First-principles data

r2SCAN run on LiYSe2 [P-3m1] finished: hole mass (harmonic mean over directions) = 0.456 m_e
HSE06 run on VTa2N3 [P-62c] (remark: without LO-TO splitting) finished: highest zone-center phonon frequency = 774 cm⁻¹
PBEsol run on manganese aluminium boride MAB phase [Cmmm], +2% biaxial strain in the (001) plane (remark: without LO-TO splitting) finished: highest zone-center phonon frequency = 873 cm⁻¹
r2SCAN run on AuAg2Na3F6 [C2/m] finished: static dielectric constant = 5.4
PBEsol run on AgZn3Ba4Ge4 [I-42m] finished: volume = 25.7 Å³ per atom
BLYP run on Ca2AlTaO6 [Fm-3m] finished: mean electronic relative permittivity = 4.274, long-wavelength refractive index (mean over directions) = 2.067, birefringence (extraordinary less ordinary index) = 0.000
MACE-MPA-0 (machine-learned potential) run on Co2CaGe2 [I4/mmm] finished: lowest optical phonon at the zone centre (negative if imaginary) = 119.9 cm⁻¹
r2SCAN run on SnIn2S5 [P1] finished: static dielectric constant = 9.2